Computed values

compound, symmetry, system, theory, remark, computed band gap [eV]
Al4SnO8, C2/m, -, PBEsol+D3, -, 3.3
MgBeSn2P4, I-4, -, DFT-r2SCAN, -, 1.5
RhCuAl4, P3m1, -, DFT-HSE06, -, 0.0
Rb2TeO2F4, I4/m, -, r2SCAN+D3(BJ), -, 4.1
Cu2GeSe2Te, Imm2, -, DFT-HSE06, doubtful, 0.6
stannite Cu2CdSiTe4, I-42m, +3% biaxial strain in the (110) plane, HISS+SOC, -, 1.1
TiAg2Sb, P4/mmm, -, DFT-HSE06, -, 0.0
K2Y2SeS3, Cm, -, DFT-HSE06, -, 3.2